Simulation summary

When Ge substituting for Al in antiperovskite La3AlN (Pm-3m) (1 in 8) is calculated with MS-PBEl (remark: doubtful: it includes the strain energy of another functional's geometry), the substitutional energy is -0.77 eV. We ran DFT (PBEsol) on AlSiCN (P3m1) and found that its volume per atom is 10.4 A^3/atom.